Within r2SCAN, W substituting for Zn (site 1 of 3) in alpha-Zn3P2 (P42/nmc) (1 in 24) is found to have a lattice parameter a of 8.039 angstrom, a length of lattice vector c of 11.27 angstrom, a doped-site bond distance d_avg, averaged over the 3 nearest neighbours of 2.376 angstrom and a relative change in volume per atom of -0.358 %. The Ta_Sc defect in Sc2TiNbGe2 (P-4m2) (1 in every 8 substituted) was studied in r2SCAN+SOC, where its mean density of states in a window of roughly ±0.4 eV centred on E_F equals 0.662 states/eV per atom. Within HSE06, the Be_B defect in BaB2VO6 (R-3) (1 in every 8 substituted) is found to have a computed gap between the highest occupied and lowest unoccupied levels of 0.914 eV, a cell spin magnetic moment of 3 μ_B and a maximum atom-resolved spin moment of 0.956 μ_B. Within optB88-vdW, Ta4Nb2VC7 (R3m) is found to have a mean density of states in a window of roughly ±0.4 eV centred on E_F of 0.381 states/eV per atom. N substituting for O (site 2 of 4) in Sc2ZnO4 (R3m) (1 in 16) was studied in r2SCAN+rVV10, where its ΔE_sub equals 5.72 eV. Within HSE06, a neutral As vacancy (site 1 of 3) in La2AgCu3As4 (P-4m2) (30-atom cell) is found to have a mean density of states in a window of roughly ±0.4 eV centred on E_F of 0.158 states/eV per atom. Within MACE-MPA-0 (machine-learned potential), Mn3Re3Cd2Ge4 (Cmmm) is found to have a mean atomic volume of 17.7 Å³/atom. Within HSE06, the (101) facet of Ta4GeSi (P4/mcc) (5.9 Å thick) is found to have a computed energy gap of 0.00 eV.